DFT results

## LiIn5P4Te2 (R3m, #160)
r2SCAN meta-GGA results
ΔHf: -0.44 eV per atom

## ordered Sr0.5Ca0.5O2 (C2/m, #12)
r2SCAN meta-GGA results
ΔHf: -2.08 eV per atom

## Li3W2O7 (Cmc21, #36)
r2SCAN+rVV10 results
ΔHf: -2.35 eV per atom

## pyrochlore tungsten trioxide
r2SCAN+U results
ΔHf: -2.15 eV per atom
experiment: WO3 (monoclinic, P21/c): formation enthalpy = -842.7 kJ/mol (298 K)

## ReAlGe (P4/nmm, #129)
r2SCAN meta-GGA results
ΔHf: -0.23 eV per atom

## Pd5Zn2 (I4/mmm)
DFT-LDA results
ΔHf: -0.39 eV per atom

## Sr3MgGe2O8 (C2/c, #15)
r2SCAN meta-GGA results
ΔHf: -2.70 eV per atom

## Cs2CuCdGaS4 (Ima2, #46)
r2SCAN meta-GGA results
ΔHf: -1.02 eV per atom